Within BEEF-vdW, WCoNi in C2 is found to have a N(E) within ~0.4 eV of EF of 0.945 states/eV per atom.
HfVS4 in P-3m1 was studied in HSE06+D3(BJ), where its N(E) within ~0.4 eV of EF equals 0.058 states/eV per atom, its spin polarisation near the Fermi level equals 64.93 % and its highest spin moment of any atom equals 1.166 Bohr magnetons.
The neutral V_Pb defect in Zr2PbO2 in I4/mmm (25-atom supercell) was studied in r2SCAN, where its N(E) within ~0.4 eV of EF equals 0.436 states/eV per atom.
Ru2Ni3Cu2 in R3m was studied in r2SCAN+rVV10, where its N(E) within ~0.4 eV of EF equals 1.010 states/eV per atom, its spin polarisation near the Fermi level equals -36.31 % and its highest spin moment of any atom equals 0.732 Bohr magnetons.
Within r2SCAN, the Li_Ga defect in ZrAuGa2 in P4/mmm (1-in-16 replacement) is found to have a N(E) within ~0.4 eV of EF of 0.389 states/eV per atom.
Within HSE06+D3(BJ), a neutral Hf-on-Zr antisite in Hf2ZrS4Te2 in P3m1 (36-atom cell) is found to have a N(E) within ~0.4 eV of EF of 0.148 states/eV per atom.
Within PBEsol, the neutral V_Si defect (site 3 of 4) in Ge2Si5C in Amm2 (32-atom supercell) is found to have a N(E) within ~0.4 eV of EF of 0.181 states/eV per atom.
TaTi7Ru6Cu2 in C2/m (far pair) was studied in r2SCAN+SOC, where its N(E) within ~0.4 eV of EF equals 0.531 states/eV per atom.